DFT results

| crystal | space group | case | theory | remark | substitutional energy [eV] |
|---|---|---|---|---|---|
| Sn2Ge5Si | P3m1 | As substituting for Sn (next to 3 Ge and 1 Si), 1 in 8 | PBE | doubtful: it includes the strain energy of another functional's geometry | 0.18 |
| W2SSe3 | P3m1 | As substituting for Se (site 2 of 3), 1 in 12 | LAK | doubtful: it includes the strain energy of another functional's geometry | 1.45 |
| rhombohedral ordered CsCl0.5Br0.5 | R-3m | Se at the Br position, 1 of 7 replaced | PBE | - | 2.95 |
| tetragonal Nb3B2 | P4/mbm | P at the B position, 1 of 12 replaced | MACE-MPA-0 (machine-learned potential) | - | -0.38 |
| trigonal CdHgZnS3 | P3m1 | Cu at the Zn position, +2% biaxial strain in the (0001) plane (indexed on the ordered cell), 1 in 4 | optB88-vdW | - | 1.82 |
| trigonal Te | P3221 | Bi substituting for Te, 1 in 27 | PBE+D3(BJ) | doubtful | -0.12 |
| trigonal SnPt3S2Se6 | P3m1 | P at the Se position (site 6 of 6), 1 of 24 replaced | PET-OMat-S (machine-learned potential) | doubtful: it includes the strain energy of another functional's geometry | 0.55 |
| monoclinic ordered Ga0.6Al0.4As | Cm | Hg at the Ga position (site 2 of 2), 1 of 9 replaced | rVV10 | doubtful: it includes the strain energy of another functional's geometry | 1.61 |
| trigonal K2As2SnS6 | P-3 | Si at the As position, 1 of 6 replaced | optB88-vdW | - | 0.12 |
| ilmenite-type LiNbO3 | R-3 | Na at the Li position, 1 of 8 replaced | LDA | doubtful: it includes the strain energy of another functional's geometry | 0.48 |
| trigonal In2CS | P3m1 | Si at the In position (4-fold site), +1% biaxial strain in the (0001) plane (indexed on the ordered cell), 1 in 18 | r2SCAN | - | 1.08 |
| cubic CaHF | F-43m | La at the Ca position, 1 of 8 replaced | SevenNet-l3i5+D3(BJ) (machine-learned potential) | - | -0.15 |
| tetragonal LaIrGe | I41md | Pb at the Ir position, 1 of 10 replaced | PBEsol | - | 1.14 |
| monoclinic NbSnS3Se | Cm | Sb at the S position (site 5 of 6), 1 of 18 replaced | PET-MAD-S 1.6 (machine-learned potential) | doubtful: it includes the strain energy of another functional's geometry | 1.62 |
| hexagonal Ba5Al5Pb | P-6m2 | Sr at the Ba position (5-fold site), 1 of 15 replaced | r2SCAN | - | -0.04 |
| baddeleyite-type NbNO | P21/c | Cl substituting for O, 1 in 8 | SevenNet-0 (machine-learned potential) | - | 3.35 |